Calculated properties

## (101)-oriented alpha-cristobalite SiO2 with 4.9 Q3 Si-OH surface sites per nm², band of the Si-O stretch of OH bonded to Si (mixed with the bend of OH bonded to Si; motion of the slab's own bonds; 3 modes per cell) at the reacting site before the step O-H* + MoOCl4 → O-MoOCl3* + HCl, supercell cross-section 1.6 nm²
GGA-PBEsol results
remark: not checked against measurements; rough, from few k-points
infrared intensity (per cell, summed over both in-plane directions): 430 km/mol